Crystal & Symmetry & Method & Density [g cm⁻³] & Nearest-neighbor distance averaged over all atoms [angstrom] & Lattice parameter along the a axis [angstrom] & Lattice parameter b [angstrom] & c [angstrom] & Angle between the a and c axes of the conventional cell [°] \\
\hline
ordered Mg0.75Hg0.25F2 & #12 & GGA-PBEsol & 4.802 & 2.013 & 9.358 & 6.455 & 4.872 & 90.77 \\